| compound | system | theory | remark | result |
|---|---|---|---|---|
| clean ruthenium (0001) surface | reaction Hf(NEtMe)4 → C12H31HfN4* + H* (by C-H scission; Hf(NEtMe)4 = tetrakis(ethylmethylamido)hafnium), in-plane cell area 1.01 nm², pressure of the gas 10 Pa | transition-state theory on optB88-vdW//r2SCAN+rVV10 | r2SCAN+rVV10 missed its lab check on sticking probabilities; crowded by its periodic images | Arrhenius activation energy referenced to the adsorbed state at 250 °C 0.36 eV; log10 of the rate constant from the adsorbed state in s⁻¹ at 250 °C 9.6; base-10 logarithm of the reverse rate coefficient in s⁻¹ at 250 °C 4.8; log10 of the reactive sticking probability at 250 °C 0.0 |
| adsorbate-free Co(0001) | band of the in-plane vibration of H bonded to three Co (the lower in wavenumber of 2 such; one mode per cell) at the reacting site after the step EtSH → SEt* + H* (EtSH dissociates at a bond to H), supercell cross-section 0.8 nm² | rev-vdW-DF2 | such values missed their lab check in r2SCAN+rVV10; the product may have lower forms | harmonic vibrational frequency 877 cm^-1 |
| nitrogen substituting for oxygen in amorphous indium gallium zinc oxide (In:Ga:Zn = 1:2:1) | in place of O that was bonded to Ga at 1.84 and 1.93 Å, In at 2.10 Å and Zn at 2.30 Å, Fermi energy at the conduction band edge, with respect to ½N2 and ½O2 | r2SCAN meta-GGA | a learned potential made the glass; not checked against measurements, and a related check on crystals missed; one site in one model | energy required to form the defect in charge state +1 5.10 eV; energy required to form the defect in charge state -1 3.32 eV |
| the gas-phase dissociative electron attachment e⁻ + HfFCl → HfF⁻ + Cl | - | B2GP-PLYP-D3(BJ)//ωB97X-D3(BJ) | not checked against measurements | thermodynamic threshold energy at 0 K 5.02 eV |